Calculated properties

Q: What does r2SCAN give for MoNiZn (F-43m, cubic)?
A: The ρ is 8.41 g/cc, the E_hull (compound itself excluded from the hull) is 363 meV per atom, the cohesive energy (E_coh) is 3.72 eV atom⁻¹ and the electronic DOS g(EF) is 0.06 per eV per atom.

Q: What does r2SCAN give for Ti3CO (P3m1, trigonal)?
A: The net magnetization is 0.00 μ_B/atom.

Task: estimate the HSE06 result for chiolite (Na5Al3F14).
Answer: computed electronic band gap 9.18 eV

Q: What does r2SCAN give for 4H-SnS2 (temperature: 600, doping: 20)?
A: The PF(best axis)/PF(polycrystal) for electron doping is 1.38.

Q: What does r2SCAN give for LuPaO4 (P4/mmm) (remark: without LO-TO splitting)?
A: The highest-frequency Γ mode without LO–TO splitting is 638 1/cm.

Task: estimate the DD-RSH-CAM with spin-orbit coupling result for KICl4 (I4/mcm, tetragonal).
Answer: computed electronic band gap 4.67 eV

Task: estimate the PBEsol, at 300 K with vibrations result for Sc2MgIn (Fm-3m, cubic).
Answer: PBEsol volume at 300 K including vibrational effects 21.97 Å³ per atom

Q: What does r2SCAN+rVV10 with independent particles and HSE06's gap, at long wavelengths give for CsGeBr2Cl (Cmcm, orthorhombic)?
A: The static birefringence Δn (IPA) is 0.076 and the long-wavelength refractive index (IPA) is 2.11.

Q: What does Boltzmann equation in r2SCAN, with O's mass set to 32 give for β-PtO2 (temperature: 300, mass of: O, mass: 32.0)?
A: The κl,avg (300 K, BTE, r2SCAN, mass of one element modified) is 67.77 W m⁻¹ K⁻¹, the largest eigenvalue of κ_lat (r2SCAN, phonon BTE, T = 300 K, one element's mass altered) is 98.51 W m⁻¹ K⁻¹, the lattice thermal conductivity along the least conductive direction at 300 K (BTE, r2SCAN, one element's atomic mass modified) is 51.33 W m⁻¹ K⁻¹, the lattice thermal conductivity anisotropy κ_max/κ_min at 300 K with one element's mass changed (BTE, r2SCAN) is 1.92, the isotopically pure average lattice thermal conductivity at 300 K (r2SCAN, BTE, one element's mass changed) is 68.67 W m⁻¹ K⁻¹ and the mean phonon Γ/ω at 300 K (r2SCAN BTE, atomic mass of one species altered) is 0.3 %.

Q: What does PBE give for AgAsSe2 (R-3m, rhombohedral)?
A: The net magnetization is 0.00 μ_B/atom.

Task: estimate the r2SCAN result for RbCa2RhH8 (P-3m1, trigonal).
Answer: Raman scattering efficiency of the strongest peak in the 1800–2800 cm⁻¹ range 497.9 10⁻⁹ per cm and steradian

Task: estimate the HSE06 result for K2BaSrAs2 (R3m, rhombohedral).
Answer: computed electronic band gap 1.59 eV